We ran r2SCAN+rVV10 on Np3Te4 in I-43d and found that its largest atomic moment is 4.01 μB, its magnetisation is 0.72 T, its size of the spin polarisation at Fermi level is 99 % and its lead of parallel spins over the best other order is 31 meV per magnetic atom.
When Y2O2S in Amm2 is calculated with r2SCAN, the energy of formation is -3.4 eV/atom.
We ran r2SCAN on IrSbTe in P213 and found that its density is 10.94 g/cm³, its energy above competing phases is -89 meV/atom and its cohesive energy is 4.46 eV/atom. As measured, it has a density of 11.2 g/cm³ (pyrite type, 298 K, ordered, X-ray density).
When cobalt trifluoride in C2/c is calculated with r2SCANh, the calculated least direct gap is 2.93 eV and the density is 4.00 g/cm³. Experiment gives CoF3 (phase not stated) a density of 3.88 g/cm³ (hexagonal crystals).
We ran PBEsol on CdHg2CaF6 in P4/nmm and found that its energy of formation is -2.3 eV/atom.
When Tc2MoCsAs3 in P21/m is calculated with HSE06, the calculated band gap is 0.3 eV.
We ran r2SCAN+D4 with independent particles and HSE06's gap, at 589 nm on 2H-tungsten disulfide (gap: HSE06, wavelength: 589, thickness: 500) and found that its refractive index at 589 nm, if that lies below the direct gap is 3.85 and its birefringence at 589 nm, if that lies below the direct gap is 1.280.
When Pd4KF4 in Cmmm is calculated with r2SCAN, the energy of formation is -1.1 eV/atom.
When η-carbide Ni3W3C (compare: mixture) is calculated with LDA, the volume in LDA is 11.54 Å³ per atom and the formation energy in LDA is -0.104 eV per atom.
When InCdS2Cl in P3m1 is calculated with vdW-DF-cx, the net moment is 0.0 μB/atom.
We ran PBE on Bi2CaO6 in P-31m and found that its density is 6.66 g/cm³, its energy above competing phases is 25 meV/atom and its cohesive energy is 4.19 eV/atom.
We ran r2SCAN on Hf3As2 in Pnma and found that its density is 11.75 g/cm³, its cohesive energy is 5.99 eV/atom and its states at Fermi level is 0.404 per eV per atom.
When Mo2CH in R-3m (compare: mixture) is calculated with BEEF-vdW, the formation energy in BEEF-vdW is -0.054 eV per atom, the spread of the formation energy over BEEF-vdW's ensemble is 0.108 eV per atom, the spread of the energy above the mixture of its competing phases is 46 meV per atom and the share of the ensemble in which it lies below the mixture of its competing phases is 4 %.
When PdMgSc in P-62m is calculated with r2SCAN, the density is 5.07 g/cm³, the energy above competing phases is 10 meV/atom, the cohesive energy is 3.89 eV/atom and the states at Fermi level is 0.84 per eV per atom.
When Ga2PtK in R-3m is calculated with r2SCAN+rVV10, the volume is 24 Å³/atom.
We ran HSE06 on CuLuSrSe3 in Cmcm and found that its energy of formation is -1.7 eV/atom.
When ZnCdPN3 in Cc is calculated with HSEsol, the volume is 11 Å³/atom.
We ran r2SCAN on WVNaO6 in P-1 and found that its density is 5.07 g/cm³, its energy above competing phases is 3 meV/atom and its cohesive energy is 5.83 eV/atom.
When Tl2MnSe4 in I-42d is calculated with r2SCAN, the energy of formation is -0.4 eV/atom.
We ran r2SCAN on BeIrTa in Pnma and found that its volume is 13 Å³/atom.
When VSbO5 in C2/c is calculated with r2SCAN, the density is 4.16 g/cm³, the energy above competing phases is -41 meV/atom and the cohesive energy is 5.04 eV/atom.
We ran PBE on Be4RhB in R3m and found that its net moment is 0.0 μB/atom.
When Zr2CuLiS4 in P2/m is calculated with r2SCAN, the net moment is 0.0 μB/atom.
When Mo2CsF7 in P4/mmm is calculated with r2SCAN+U, the volume is 18 Å³/atom.